one F atom on suspended graphene with a hexagonal hexavacancy whose 6 edge carbons are substituted with O; HSE06-D3(BJ) on r2SCAN+rVV10 geometries (remark: r2SCAN+rVV10 missed the one such barrier measured; an electronic state is unsure; partly strain, at r2SCAN+rVV10's lattice constant); barrier to cross the sheet from the site where it first adsorbs 2.00 eV; TS energy for crossing the sheet (free-atom reference) -0.20 eV; ETS for penetration relative to ½ F2 0.56 eV; penetration TS energy referenced to an adatom on the defect-free sheet 1.04 eV
amorphous In-Ga-Zn oxide (In:Ga:Zn = 3:2:1), In atom (bonded to 6 O at 2.13 to 2.40 Å), defect-free, quenched sample 7; DFT (r2SCAN) (remark: such values missed their lab check, which had only other elements; a learned potential made the glass); ¹¹⁵In quadrupole coupling C_Q (eQV_zz/h) 120 MHz; η (EFG) 0.89
CH3CHC(ads) → CH2CHC(ads) + H(ads) on C54-TiSi2(131) (Si/Ti termination, a < b < c); r2SCAN+rVV10//rev-vdW-DF2 (remark: the same calculation in rev-vdW-DF2 missed its lab check); reaction barrier measured from the adsorbed reactant 0.36 eV
amorphous In-Ga-Zn oxide (In:Ga:Zn = 5:1:3), Ga atom (bonded to 4 O at 1.86 to 1.90 Å), defect-free, quenched sample 6; HSE06 on r2SCAN geometries (remark: such values missed their lab check; a learned potential made the glass); C_Q(⁷¹Ga) 19.3 MHz
thermal ALD of CoSi2 on Si-terminated CoSi2(111) using Co(CO)3(NO), SiH4 and H2 in sequence, doses: 10 Pa for 2 s then 100 Pa for 10 s then 100 Pa for 10 s, with 5 s purges; a mean-field microkinetic model on optB88-vdW//rev-vdW-DF2 (worse than guessing on published processes) (remark: this model missed its lab check; the model has no sink for the precursor's carbon, so any that stays limits growth; saturation is unsure, as dense layers rebuild the surface; no growth of CoSi2, with solid SiO2 favoured; that may be false, as this functional puts deposition too far uphill; not yet steady); net number of Co atoms deposited per unit area per cycle at 300 °C 0.030 atoms/nm²; net number of Si atoms deposited per unit area per cycle at 300 °C 0.062 atoms/nm²
cubic yttrium(III) oxide, nitrogen–germanium complex (N_O–Ge_Y), charge +3, C1 symmetry; DFT (r2SCAN); N-O bond distance at the defect site 1.366 angstrom; total spin moment m_spin 1 μB
(010)-oriented α-phase MoO3 (initially adsorbate-free) with 2 Cl substituted per O removed, at 5.4 O removed per nm², 1.29 nm² cell; r2SCAN+rVV10 (remark: a rebuilt layer, which a real surface needn't reach; the slab may be too thin); valence band maximum of the slab's upper half relative to vacuum -7.94 eV; LUMO energy of the top half of the slab with respect to the vacuum level -6.30 eV
rock-salt magnesium monoxide, hydrogen–titanium complex (H_i–Ti_Mg), charge 0, spin 1/2, about Cs symmetry, nucleus: O with 5 Mg at 2.00 to 2.25 Å, 1 H at 2.01 Å and 1 Ti at 2.18 Å, 2.18 Å from the atom with the most spin; hybrid DFT (HSE06) (remark: the sign means little, as η is near 1); eQV_zz/h at the ¹⁷O nucleus -1.21 MHz; quadrupole asymmetry parameter 0.95
solid Cr(C16H22Si2) (C16H22Si2 has SMILES C[Si](C)(c1ccccc1)[Si](C)(C)c1ccccc1), molecular crystal, space group Pnma, 4 formula units per primitive cell; r2SCAN+rVV10//rev-vdW-DF2 (remark: the same calculation in rev-vdW-DF2 missed its lab check on differences between like compounds; melting and decomposition are ignored; a very soft mode may overstate the entropy and pressure); log10 of the 25 °C saturation vapor pressure in Pa -4.7; log10 of the 100 °C saturation vapor pressure in Pa -0.4; log10 of the 150 °C saturation vapor pressure in Pa 1.6; log10 of the 200 °C saturation vapor pressure in Pa 3.2; sublimation temperature at 1 Torr vapor pressure 438 K
fluorinated α-Al2O3 (0001) surface with an F coverage of 10.2 nm⁻², ligand transfer F* + TiCl4 → Cl* + TiFCl3, which hands Cl to a top Al atom (originally bonded to 2 O and 2 F; already with 2 Cl in place of as many F), 1.37 nm² cell; r2SCAN+rVV10 (remark: not checked against measurements; the starting surface has a lower form); binding energy of the reactant on the surface before reaction (negative if bound) -0.85 eV
amorphous InGaZnO4 surface carrying 6.9 × 10¹⁴ OH/cm², band of the Hf-O stretch of OH bonded to Hf and In (one mode per cell) at the reacting site before the step O-HfCl3* + H2O → O-HfCl2(OH)* + HCl (earlier: HfCl4 binds at O-H and loses Cl as HCl), 1.2 nm² cell; r2SCAN+rVV10 (remark: one small patch, and a learned potential made the glass; other bonds also changed, which the equation doesn't show); mean bond distance of the stretching bonds 2.002 angstrom; Cartesian spring constant between the bonded atoms along the internuclear axis 13.4 eV/Å²
single Cu adatom on a pseudomorphic monolayer Cu film on Pt(111); r2SCAN+rVV10 (remark: the program warned about an electronic state; the added element's arrangement is assumed); nearest Cu neighbor distance at the minimum-energy binding site 2.34 angstrom; Δz from the clean surface's topmost atom, at the most stable binding site 1.62 angstrom; Bader charge at the preferred adsorption site -0.03 e; abs(ms) of the adatom from Hirshfeld partitioning, lowest-energy adsorption site 0.00 μB